1. monoclinic ordered CdI1.25Br0.75 in Pm: rVV10 (remark: doubtful: it relaxed to a cell whose proportions differ from the given one's by over 8%) mean electron effective mass 0.21 m_e